Computed values

the reaction TiNI2* → TiI2* + N* on N/Ti-terminated TiN(100) by optB88-vdW//rev-vdW-DF2 (remark: this method puts whole depositions too far uphill) -> reaction energy with each species adsorbed separately 2.91 eV
CH* → C* + H* on Al/Rh-terminated RhAl(110) by rev-vdW-DF2 (remark: not checked against measurements) -> reaction energy with each species adsorbed separately 0.58 eV
cyclo[CH(SiH2)CHCHCHCH]* → cyclo[CH(SiH)CHCHCHCH]* + H* on Si-terminated tetragonal MoSi2(112) by optB88-vdW//rev-vdW-DF2 (remark: not checked against measurements; the surface itself rearranges) -> reaction energy with each species adsorbed separately -0.13 eV
organosilica glass (SiCOH) with equimolar CH3 and Si (model composition Si22C22O33H66), reaction Si-O + H2 → Si-H + H-O of one molecule with one Si-O bond, one site picked for a low-lying TS, d(Si–O) = 1.64 Å, ∠Si–O–Si = 137°, attacked Si bound to 2 O + 2 C, leaving O to 2 Si by r2SCAN on r2SCAN+rVV10 geometries (remark: the same calculation in r2SCAN+rVV10 missed its lab check on reaction energies; the glass is a bond-switching model) -> energy change on reaction, starting from the free gas and the gas-free glass (negative when favoured) 1.45 eV
decomposition of adsorbed Al(acac)(CH3) to adsorbed Al(CH3) and an adsorbed acetylacetonate ligand on the Al/Ni-terminated (110) surface of NiAl, acac: acetylacetonate by rev-vdW-DF2 (remark: this method puts whole depositions too far uphill) -> reaction energy with each species adsorbed separately 0.86 eV
amorphous MoO3, OH coverage 4.1 nm⁻² (native MoOx model), reaction [C2H3O2]* + Hf(NMe2)4 → NMe2* + [C2H3O2]Hf(NMe2)3* (Hf(NMe2)4 = tetrakis(dimethylamido)hafnium) at a full inhibitor layer of acetic acid (bound by AcOH + OH* → C2H3O2* + H2O; 4.1 per nm²), less one molecule per cell,, cell footprint 1.46 nm² by HSE06-D3(BJ)//r2SCAN+rVV10 (remark: not checked against measurements; a structure isn't fully relaxed; one patch of a glass that a learned potential made; the reference layer relaxed to a lower form) -> ΔE, separated reactants → adsorbed products -1.98 eV
reaction Ru(PhEt)* → Ru* + PhEt* on Ru(10-15), PhEt: ethylbenzene by r2SCAN+rVV10//rev-vdW-DF2 (remark: this method puts whole depositions too far uphill) -> reaction energy with each species adsorbed separately 0.27 eV
the reaction CH2CNHCH* → CH2CNHC* + H* on Co(0001) by RPBE//rev-vdW-DF2 (remark: not checked against measurements) -> reaction energy with each species adsorbed separately 0.07 eV